MACE-MPA-0 (machine-learned potential) gives ZrCuIn₂ (P4/mmm, no. 123) a B_0 of 91 GPa.

HSE predicts that TaAlSeCl4 (C2) has a theoretical bandgap energy of 1.44 eV.

GGA-PBEsol gives ScInF4 (C2/c) a hole conductivity effective mass (directional harmonic mean) of 0.928 mₑ, a Voigt–Reuss–Hill shear modulus of 19.31 GPa, a VRH-averaged elastic modulus E of 45.34 GPa, a VRH Poisson's ratio of 0.174 and a polycrystalline longitudinal sound velocity of 3.477 km/s.

r²SCAN predicts that Lu₂Si₂Se₇ (C2/m, no. 12) has a lowest zone-center optical phonon frequency (negative if imaginary) of -126.0 cm⁻¹, an average electronic part of the relative permittivity of 7.014 and an orientationally averaged refractive index in the long-wavelength limit of 2.648.